Calculated properties

We ran r²SCAN+rVV10 on the reaction Si-CH3 + HCl → Si-Cl + CH4 of one molecule with one Si-CH3 bond in hydrogenated amorphous silicon carbonitride (SiCN:H) with 39% H (modelled as Si36N22C28H54) (at one 1.87 Å bond picked as typical, with the attacked Si bonded to 4 C, and the leaving C to 3 H and 1 Si at angles of 111°, 111° and 112° to the bond) (remark: not checked against measurements; the glass is a bond-switching model) and found that its insertion energy of the intact molecule from the gas phase to a site beside the bond in the empty glass is -0.61 eV.